First-principles data

compound  system  method  remark  B–N interatomic distance [angstrom]
gaseous B(NH3)  name: ammineboron  ωB97X-D3(BJ)  the neutral has a lower form  1.723